Computed values

V migration by the vacancy mechanism in Ru2Al3 (I4/mmm) (on Ru's site, paired with a vacancy of Ru) was studied in DFT (r2SCAN), where its Bader charge of V in the lowest-energy configuration equals 0.54 e, its μ(V) in the lowest-energy state equals 1.21 μ_B, its defect-induced volume change upon relaxation, lowest-energy state equals 1.8 Å^3, its shortest V-Ru distance in the lowest-energy state equals 2.41 Å and its shortest V-Al distance in the lowest-energy state equals 2.63 Å.